Computed values

Task: estimate the r2SCAN+rVV10 result for WMoS4 in Pmma (at 4 GPa).
Answer: volume 16.9 Å^3/atom

Task: estimate the PBE+D3(BJ) result for ZnCd3Se4 in I-42m (-2.4% uniaxial strain along [110]).
Answer: volume 23.4 Å^3/atom